Simulation summary

According to PBE+D3(BJ), WSSe (Cm) has a cell length a of 12.68 Å, a b-axis length of 3.220 Å, a lattice parameter c of 5.572 Å, a D_calc of 8.722 g/cc, an average nearest-neighbor distance of 2.447 Å and a lattice parameter β (conventional cell) of 99.17 °.
At the PET-OMat-S (machine-learned potential) level, Ta2VC3 (P-3m1) shows an elastic stiffness c44 of 216.4 GPa.
At the DFT-PBE level, the InAlSe3 (10-10) surface (R32) (5.9 Å film) shows a surface energy σ of 0.06 J/m2.
At the DFT-PBEsol level, Mo substituting for Ti in Ti2Cu (I4/mmm) (1 in 18) shows a density of states within about 0.4 eV of the Fermi energy of 0.888 states/eV per atom.